First-principles data

Si vacancy with added H near the interface of SiO2 on Si(001) (model 2), d_int = 2.7 Å (in Si, from interface #1)
functional: r2SCAN
remark: one site in one model; this method missed its lab check
relaxed Si-H bond length, charge -1: 1.502 Å
ωe of the Si-H stretch, charge state -1: 2082 1/cm
anharmonically corrected Si-H stretching frequency, q = -1: 1991 1/cm
harmonic Si–D stretching frequency, charge state -1: 1498 1/cm
anharmonic ν(Si-D), q = -1: 1451 1/cm